DFT results

tetragonal B2FeHfIr [I-4m2] by DFT (r2SCAN) → density 13.23 g/cm³, mean distance to the nearest neighbour 2.182 Å, lattice constant a 3.605 Å, lattice constant c 8.653 Å, mean distance from the Hf site to its 16 nearest neighbours 2.770 Å